[hybrid DFT (HSE06)] AlN, Sc at the Al position adjacent to Ti at the Al position (Sc_Al–Ti_Al), charge -1, spin 1, about Cs symmetry, nucleus: Al with 4 N at 1.84 to 1.90 Å, 3.18 Å from the atom with the most spin, mean of 2 alike (remark: the isotropic part lacks core polarization): isotropic hyperfine parameter a for ²⁷Al = 10.1 MHz, ²⁷Al dipolar hyperfine coupling b (A_∥ = a_iso + 2b) = 0.76 MHz
[r2SCAN on HSE06 geometries] alpha-Al2O3 (R-3c), Hf on Al's site next to a vacancy of O, charge 0, spin 1/2, about C1 symmetry, nucleus: Al with 5 O at 1.85 to 2.00 Å, 3.15 Å from the atom with the most spin (remark: the isotropic part lacks core polarization): isotropic hyperfine parameter a for ²⁷Al = -56.7 MHz, ²⁷Al dipolar hyperfine coupling b (A_∥ = a_iso + 2b) = -2.79 MHz